crystal, space group, case, functional, remark, result
SrHOBr, P6₃mc, "substitutional Cl impurity at the O site, 1 in 8", r²SCAN+D3(BJ), "doubtful: differences from other cells or methods may come from unequal k-meshes, smearings or other settings", max. atomic spin moment ms 0.717 μ_B
SnAg₂CaS₄, I-42m, -, r2SCAN, -, calculated smallest direct gap 1.439 eV
CdPSe₂S, C2/m, -, PET-OMat-S+D3(BJ) (machine-learned potential), -, shear modulus (VRH average) 12.92 GPa; Hill-averaged Young's modulus 33.27 GPa; polycrystalline Poisson's ratio ν (Hill average) 0.288
NiPtBa₂ (11-20), R3m, 6.5 Å film, PBEsol, -, E_vac − EF 2.54 eV
Hf₂S₃Te, -, free-standing 2D crystal, r²SCAN+SOC, doubtful, valence band maximum below the vacuum level 5.23 eV
Zn₄Cu₂Y₃ (001), C2/m, 7.6 Å film, r2SCAN, -, surface energy γ 1.18 J/m²
Hf₄C₃N (110), P4/mmm, 11.4 Å film, r²SCAN+SOC, -, density of states within about 0.2 eV of the Fermi energy 0.146 states/eV per atom
Cd3S2Te, Fdd2, "(010) surface, 6.4 Å film", PBEsol, -, electron affinity χ 3.96 eV